Calculated properties

Within DD-PBE0 on r2SCAN geometries, an extra Zr atom in hydrogenated amorphous silicon nitride (SiN:H) with 20% H (Fermi level at mid-gap) (remark: not checked against measurements; the glass is a bond-switching model; no lower charge was tried; the guest binds to a flaw of the glass in some cells) is found to have an energetically favored charge state of 0.00 e.